DFT results

According to PBEsol on HSE06 geometries, B substituting for Ga paired with the H interstitial in zinc blende GaAs (F-43m) (charge 0, spin 1/2, about C3v symmetry, nucleus: Ga with 4 As at 2.45 to 2.46 Å, 10.49 Å from the atom with the most spin, mean of 3 alike) has a Voronoi spin population of the atom of 0.002 electrons. At the PBEsol on HSE06 geometries level, interstitial Ir in 4H-SiC (P63mc) (4H polytype, charge 0, spin 1/2, about C1 symmetry, nucleus: Si with 3 C at 1.81 to 2.03 Å and 1 Ir at 2.14 Å, 2.87 Å from the atom with the most spin) shows a Voronoi spin population of the atom of 0.030 electrons. According to DD-PBE0 on HSE06 geometries, Y substituting for Hf paired with Zr substituting for Hf in m-HfO2 (charge +1, spin 1, about C1 symmetry, nucleus: Hf with 7 O at 2.08 to 2.15 Å, 2.15 Å from the atom with the most spin) has a Voronoi spin population of the atom of -0.030 electrons. According to HSE06, Si substituting for Y paired with the H interstitial in cubic Y2O3 (Ia-3) (charge +1, spin 1/2, on the Y site with 6 O at a mean 2.28 Å, about C1 symmetry, nucleus: Y with 6 O at 2.22 to 2.34 Å, 3.57 Å from the atom with the most spin) (remark: this charge is never the stable one) has a Voronoi spin population of the atom of 0.007 electrons, an atomic s spin population ρs (PAW sphere) of 0.002 electrons, a local p-channel spin population (PAW-sphere projection) of 0.004 electrons, an atomic d spin population ρd (PAW sphere) of 0.007 electrons and a f-projected spin magnetization within the atom's PAW sphere of 0.001 electrons. At the r²SCAN on HSE06 geometries level, a substitutional Pt dopant paired with a substitutional Te dopant in diamond cubic Si (Fd-3m) (charge +1, spin 1/2, about Cs symmetry, nucleus: Si with 3 Si at 2.32 to 2.36 Å and 1 Pt at 2.33 Å, 2.33 Å from the atom with the most spin) shows a Voronoi spin population of the atom of 0.193 electrons. According to HSE06, Ta substituting for Sn paired with a Sn vacancy defect in rutile SnO2 (charge -2, spin 1/2, about C1 symmetry, nucleus: Sn with 6 O at 1.97 to 2.10 Å, 5.07 Å from the atom with the most spin) has a Voronoi spin population of the atom of 0.000 electrons. According to PBEsol on HSE06 geometries, Mn substituting for Ga in monoclinic Ga2O3 (charge -1, spin 5/2, on the Ga site with 6 O at a mean 2.00 Å, about Cs symmetry, nucleus: Mn with 6 O at 2.06 to 2.25 Å, part of the defect and with the most spin) has a Voronoi spin population of the atom of 4.467 electrons. At the PBEsol on HSE06 geometries level, La substituting for Hf paired with Ti substituting for Hf in hafnon (HfSiO4) (charge +1, spin 1, about C1 symmetry, nucleus: La with 8 O at 2.31 to 2.46 Å, part of the defect, 4.83 Å from the atom with the most spin) shows a Voronoi spin population of the atom of 0.014 electrons. According to PBEsol on HSE06 geometries, Hf substituting for Si paired with the Na interstitial in alpha-quartz SiO2 (P3221) (charge 0, spin 1/2, about C1 symmetry, nucleus: Hf with 4 O at 1.95 to 2.03 Å, part of the defect and with the most spin) (remark: this charge is never the stable one) has a Voronoi spin population of the atom of 0.470 electrons. At the DD-PBE0 on HSE06 geometries level, Si substituting for Hf paired with Ta substituting for Hf in HfZrO4 (Pc) (polar orthorhombic phase, Hf and Zr in alternate (001) planes, charge 0, spin 1/2, about C1 symmetry, nucleus: Zr with 7 O at 2.06 to 2.26 Å, 3.35 Å from the atom with the most spin) (remark: this charge is never the stable one) shows a Voronoi spin population of the atom of 0.019 electrons. At the HSE06 level, Co substituting for La in hexagonal La2O3 (P-3m1) (charge -2, spin 1, about C1 symmetry, nucleus: La with 7 O at 2.36 to 2.74 Å and 1 Co at 3.08 Å, 3.08 Å from the atom with the most spin) shows a Voronoi spin population of the atom of -0.013 electrons, a local p-channel spin population (PAW-sphere projection) of -0.001 electrons, an atomic d spin population ρd (PAW sphere) of -0.005 electrons and a f-projected spin magnetization within the atom's PAW sphere of -0.002 electrons. At the DD-PBE0 on HSE06 geometries level, Y substituting for Zr paired with Y substituting for Zr in zircon-type ZrSiO4 (charge -1, spin 1/2, about Cs symmetry, nucleus: Si with 4 O at 1.58 to 1.68 Å, 1.68 Å from the atom with the most spin) shows a Voronoi spin population of the atom of -0.013 electrons. At the DD-PBE0 on HSE06 geometries level, Au substituting for Ga in 3C-GaP (charge +1, spin 3/2, about Td symmetry, nucleus: Ga with 4 P at 2.36 Å, 9.44 Å from the atom with the most spin, mean of 4 alike) (remark: the ground state is unsure) shows a Voronoi spin population of the atom of 0.000 electrons. At the r²SCAN on HSE06 geometries level, Sc on Zr's site next to Sc on Zr's site in monoclinic ZrO2 (P21/c) (charge -1, spin 1/2, about C1 symmetry, nucleus: Sc with 7 O at 2.06 to 2.27 Å, part of the defect, 2.15 Å from the atom with the most spin) (remark: this charge is never the stable one) shows a Voronoi spin population of the atom of -0.013 electrons. According to PBEsol on HSE06 geometries, Nb on Ge's site in diamond-cubic Ge (Fd-3m) (at the measured lattice, charge -1, spin 1, about Td symmetry, nucleus: Ge with 4 Ge at 2.44 to 2.45 Å, 4.04 Å from the atom with the most spin, mean of 12 alike) has a Voronoi spin population of the atom of 0.015 electrons. At the DD-PBE0 on HSE06 geometries level, S substituting for P paired with an In vacancy defect in zinc blende InP (charge 0, spin 1, about Cs symmetry, nucleus: In with 4 P at 2.54 to 2.56 Å, 2.55 Å from the atom with the most spin, mean of 2 alike) (remark: the ground state is unsure) shows a Voronoi spin population of the atom of 0.004 electrons. According to HSE06, Tc substituting for Si in zinc blende SiGe (an ordered alloy, charge 0, spin 1/2, about D2d symmetry, nucleus: Tc with 4 Ge at 2.42 to 2.43 Å, part of the defect and with the most spin) has a Voronoi spin population of the atom of 1.082 electrons, an atomic s spin population ρs (PAW sphere) of 0.007 electrons, a local p-channel spin population (PAW-sphere projection) of -0.004 electrons and an atomic d spin population ρd (PAW sphere) of 0.891 electrons. According to PBEsol on HSE06 geometries, Sn on Ga's site next to Zn on Ga's site in InGaZnO4 (P2/m) (Ga and Zn ordered in rows, charge +1, spin 1/2, about C1 symmetry, nucleus: Sn with 5 O at 1.97 to 2.06 Å, part of the defect, 4.03 Å from the atom with the most spin) has a Voronoi spin population of the atom of 0.000 electrons. According to HSE06, C substituting for O paired with the Cu interstitial in sapphire (Al2O3) (charge 0, spin 1/2, about C1 symmetry, nucleus: Cu with 1 C at 1.91 Å, 5 O at 2.04 to 2.10 Å and 2 Al at 2.21 to 2.23 Å, part of the defect and with the most spin) has a Voronoi spin population of the atom of 0.410 electrons, an atomic s spin population ρs (PAW sphere) of 0.026 electrons, a local p-channel spin population (PAW-sphere projection) of 0.016 electrons and an atomic d spin population ρd (PAW sphere) of 0.354 electrons. According to r²SCAN on HSE06 geometries, Au on C's site in C (Fd-3m) (charge +2, spin 1/2, about C3v symmetry, nucleus: C with 3 C at 1.50 Å and 1 Au at 1.89 Å, with the most spin) has a Voronoi spin population of the atom of 0.408 electrons. According to r²SCAN on HSE06 geometries, Mg on Ga's site next to P on N's site in wurtzite GaN (P63mc) (charge 0, spin 1/2, about C3v symmetry, nucleus: Ga with 3 N at 1.92 to 1.95 Å and 1 P at 2.23 Å, 2.23 Å from the atom with the most spin, mean of 3 alike) has a Voronoi spin population of the atom of 0.007 electrons. At the DD-PBE0 on HSE06 geometries level, Au substituting for In in cubic In2O3 (charge +1, spin 1/2, on the In site with 6 O at a mean 2.18 Å, about Ci symmetry, nucleus: In with 6 O at 2.12 to 2.27 Å, 3.38 Å from the atom with the most spin, mean of 2 alike) (remark: this charge is never the stable one) shows a Voronoi spin population of the atom of -0.001 electrons.